At the DFT-PBEsol level, the point defect V_S⁰ in β-sodium disulfide (in the sulfur-rich limit, using a cell of 32 atoms) shows a formation energy of 0.7 eV. According to PBE+D3(BJ), the point defect V_Ta⁰ in trigonal hafnium tantalum telluride HfTaTe₄ (P-3m1) (supercell size: 24 atoms, reference: pure elements) has a formation energy of 1.8 eV. According to DFT-r2SCAN, the point defect V_Pt⁰ (next to 1 S and 5 Se) in monoclinic Pt₃SSe₇Sn (Pm) (supercell size: 24 atoms, reference: pure elements) (remark: doubtful: it includes the strain energy of another functional's geometry) has a formation energy of 3.3 eV. At the DFT-PBE level, the point defect V_As⁰ in skutterudite cobalt triarsenide (Im-3) (in the cobalt-rich limit, using a cell of 32 atoms) shows a formation energy of 2.5 eV. According to DFT-r2SCAN, the point defect V_C⁰ (site 5 of 8) in monoclinic ordered Sn₀.₁₂₅Si₀.₈₇₅C (Cm) (supercell size: 32 atoms, reference: pure elements) has a formation energy of 4.8 eV. At the DFT (LDA) level, the point defect S_Se⁰ in orthorhombic CdSSeZn (Pmc2₁) (supercell size: 32 atoms, reference: pure elements) (remark: doubtful: it includes the strain energy of another functional's geometry) shows a formation energy of -0.3 eV. According to MACE-MPA-0 (machine-learned potential), a neutral Mg vacancy (site 2 of 2) in Mg2SnSiN4 (I-4) (32-atom cell, from the pure elements) has a formation energy of 5.9 eV. At the PET-OMat-S (machine-learned potential) level, the point defect Be_Co⁰ in CsCl-type BeCo (in the cobalt-rich limit, using a cell of 32 atoms) shows a formation energy of 0.5 eV. At the DFT-PBEsol level, the point defect Hᵢ⁰ in monoclinic C₂HfN₃Zr₄ (Cm) (supercell size: 30 atoms, reference: pure elements) (remark: doubtful: it includes the strain energy of another functional's geometry) shows a formation energy of 1.0 eV. At the DFT-PBEsol level, the point defect Hᵢ⁰ in rhombohedral B₂CS (R3m) (supercell size: 28 atoms, reference: pure elements) shows a formation energy of 1.3 eV. According to MACE-MPA-0+D3(BJ) (machine-learned potential), the point defect V_N⁰ in cubic germanium nitride (I-43d) (in the germanium-rich limit, using a cell of 28 atoms) has a formation energy of 1.7 eV. At the MACE-MPA-0 (machine-learned potential) level, the point defect Mgᵢ⁰ in orthorhombic magnesium diselenite (Pbcn) (supercell size: 32 atoms, reference: pure elements) shows a formation energy of -1.6 eV. At the DFT-PBE level, the point defect V_Si⁰ in CaF2-type cobalt disilicide (in the cobalt-rich limit, using a cell of 24 atoms) shows a formation energy of 1.7 eV. At the DFT-PBEsol level, the point defect V_Se⁰ (next to 3 Ti) in trigonal ordered Hf₀.₅Ti₀.₅Se₂ (P-3m1) (supercell size: 24 atoms, reference: pure elements) (remark: doubtful: it includes the strain energy of another functional's geometry) shows a formation energy of 2.5 eV. According to DFT-PBEsol, a neutral O vacancy (next to 2 Zr) in Ba2HfZrO6 (P4/mmm) (30-atom cell, from the pure elements) (remark: doubtful: it includes the strain energy of another functional's geometry) has a formation energy of 6.7 eV. According to MACE-MPA-0 (machine-learned potential), a neutral Cu vacancy in MnCuAl4 (I422) (24-atom cell, from the pure elements) has a formation energy of 0.8 eV. According to DFT-r2SCAN, a neutral Cu interstitial in Sc2InGaO6 (R3) (40-atom cell, from the pure elements) has a formation energy of 4.8 eV. At the DFT (LDA) level, the point defect V_In⁰ (next to 1 P and 3 Sb) in trigonal ordered InP₀.₅Sb₀.₅ (P3m1) (supercell size: 36 atoms, reference: pure elements) (remark: doubtful: it includes the strain energy of another functional's geometry) shows a formation energy of 2.0 eV. According to DFT-PBEsol, the point defect V_O⁰ (site 3 of 4) in rhombohedral magnesium zinc oxide MgZn₅O₆ (R3) (supercell size: 24 atoms, reference: pure elements) has a formation energy of 4.4 eV. According to PET-OMAD-S (machine-learned potential), the point defect V_Pd⁰ (12-fold site) in hexagonal intermetallic NaYPd₁₀ (P6/mmm) (supercell size: 36 atoms, reference: pure elements) has a formation energy of 1.1 eV. At the DFT-PBE level, the point defect V_Te⁰ in rhombohedral GeSSnTe (R3m) (supercell size: 28 atoms, reference: pure elements) shows a formation energy of 2.0 eV. According to SevenNet-0 (machine-learned potential), the point defect V_Zr⁰ in tetragonal ordered Zr₀.₅Ti₀.₅N (P4/mmm) (biaxially strained by +1.5% in the (001) plane, supercell of 32 atoms, pure-element chemical potentials) has a formation energy of 3.5 eV. At the DFT-PBEsol level, the point defect Coᵢ⁰ in tetragonal cobalt nickel sulfide CoNi₂S₄ (I4₁/amd) (supercell size: 28 atoms, reference: pure elements) shows a formation energy of 0.1 eV. According to PET-MAD-S 1.6+D3(BJ) (machine-learned potential), the point defect V_S⁰ (next to 3 Mo) in trigonal MoS₂Se₂W (P3m1) (supercell size: 24 atoms, reference: pure elements) has a formation energy of 3.4 eV. At the revPBE+D3(BJ) level, the point defect V_O⁰ (site 3 of 6) in trigonal magnesium cadmium zinc oxide MgCd₃Zn₂O₆ (P3m1) (supercell size: 36 atoms, reference: pure elements) (remark: doubtful: it includes the strain energy of another functional's geometry) shows a formation energy of 3.6 eV. According to PW91, the point defect V_Hf⁰ in hexagonal dihafnium sulfide (P6₃/mmc) (in the hafnium-rich limit, using a cell of 24 atoms) (remark: doubtful: it includes the strain energy of another functional's geometry) has a formation energy of 2.8 eV. According to BLYP, the point defect V_Y⁰ in monoclinic GaInN₄ScY (P2/m) (supercell size: 32 atoms, reference: pure elements) (remark: doubtful: it includes the strain energy of another functional's geometry) has a formation energy of 6.9 eV. At the PBE+D4 level, a neutral Se interstitial in trigonal Se (P3221) (27-atom cell, from the pure elements) shows a formation energy of 2.5 eV. According to DFT-PBE, a neutral Li vacancy in LiAuS (Fddd) (24-atom cell, from the pure elements) has a formation energy of 2.7 eV. According to SCAN, the point defect V_N⁰ (site 3 of 3) in orthorhombic hafnium zirconium titanium nitride HfZrTiN₃ (Imm2) (supercell size: 30 atoms, reference: pure elements) (remark: doubtful: it includes the strain energy of another functional's geometry) has a formation energy of 3.5 eV. At the DFT-PBE level, the point defect V_C⁰ (next to 4 Si) in monoclinic ordered Sn₀.₅Si₄.₅C (Cm) (supercell size: 36 atoms, reference: pure elements) (remark: doubtful: it includes the strain energy of another functional's geometry) shows a formation energy of 0.6 eV. According to RPBE+D3, a neutral Al vacancy (site 2 of 3) in InAl3N4 (Cm) (32-atom cell, from the pure elements) (remark: doubtful: it includes the strain energy of another functional's geometry) has a formation energy of 8.6 eV.